First-principles data

When C26H20Eu2N4O18 [P-1] is calculated with r2SCAN+rVV10, the ⟨V_Bader⟩(N) is 9.3 Å³, the ⟨V_Bader⟩(H) is 4.9 Å³, the ⟨V_Bader⟩(Eu) is 14.7 Å³, the ⟨V_Bader⟩(C) is 9.1 Å³ and the ⟨V_Bader⟩(O) is 15.7 Å³. We ran r2SCAN on Cu2HgSiS4 [I-42m] and found that its ⟨V_Bader⟩(Cu) is 13.7 Å³, its ⟨V_Bader⟩(Hg) is 23.1 Å³, its ⟨V_Bader⟩(Si) is 6.2 Å³ and its ⟨V_Bader⟩(S) is 24.2 Å³. When RaSr3Co4O12 [P1] is calculated with r2SCAN+U, the ⟨V_Bader⟩(Ra) is 24.3 Å³, the ⟨V_Bader⟩(Sr) is 16.9 Å³, the ⟨V_Bader⟩(Co) is 6.6 Å³ and the ⟨V_Bader⟩(O) is 12.8 Å³. When FeRuAl2 [P2/m] is calculated with r2SCAN, the ⟨V_Bader⟩(Fe) is 16.5 Å³, the ⟨V_Bader⟩(Ru) is 23.5 Å³ and the ⟨V_Bader⟩(Al) is 6.1 Å³. When C4H12Cl2CuN20 [P4nc] is calculated with r2SCAN+rVV10, the ⟨V_Bader⟩(Cu) is 9.4 Å³, the ⟨V_Bader⟩(C) is 4.9 Å³, the ⟨V_Bader⟩(N) is 13.1 Å³, the ⟨V_Bader⟩(H) is 2.7 Å³ and the ⟨V_Bader⟩(Cl) is 27.1 Å³. When Tl3Ca2UTe6 [C2/m] is calculated with r2SCAN+rVV10, the ⟨V_Bader⟩(Tl) is 32.0 Å³, the ⟨V_Bader⟩(Ca) is 14.9 Å³, the ⟨V_Bader⟩(U) is 22.1 Å³ and the ⟨V_Bader⟩(Te) is 44.5 Å³. When Ca5TaN4F2 [Amm2] is calculated with r2SCAN, the ⟨V_Bader⟩(Ca) is 13.6 Å³, the ⟨V_Bader⟩(Ta) is 12.5 Å³, the ⟨V_Bader⟩(N) is 19.1 Å³ and the ⟨V_Bader⟩(F) is 14.9 Å³. We ran r2SCAN+rVV10 on Ba2Te3 [P-1] and found that its ⟨V_Bader⟩(Ba) is 29.7 Å³ and its ⟨V_Bader⟩(Te) is 48.6 Å³.